tychite (Na₆Mg₂(CO₃)₄(SO₄)) by r2SCAN meta-GGA → modulus of elasticity in shear 38.1 GPa, E 95.3 GPa, Poisson coefficient 0.25, density 2.62 g/cm3, inverse volume compressibility 63.4 GPa, AU 0.02; vs observed: density 2.59 g/cm³ (tychite)
Li₂ScSbO (space group P4/mmm, no. 123) by r2SCAN meta-GGA → imaginary part of the interband dielectric function at 0.5 eV 11, imaginary part of the interband dielectric function at 0.75 eV 8.0, imaginary part of the interband dielectric function at 1 eV 7.1, imaginary part of the interband dielectric function at 1.25 eV 6.6, imaginary part of the interband dielectric function at 1.5 eV 6.6, imaginary part of the interband dielectric function at 2 eV 7.5
C₁₇H₁₃ClCuN₂O₆ (space group P1̄, no. 2) by r²SCAN+rVV10 → distance between the nearest hydrogen and carbon atoms 1.08 Å, distance between the nearest carbon and oxygen atoms 1.25 Å, distance between the nearest nitrogen and carbon atoms 1.33 Å, nearest-neighbour spacing d(C–C) 1.37 Å, distance between the nearest oxygen and chlorine atoms 1.44 Å, distance between the nearest copper and oxygen atoms 1.91 Å
Mg3Pt (space group P63cm) by r2SCAN meta-GGA → average interband contribution to Im(ε) in the 800–2500 nm range 33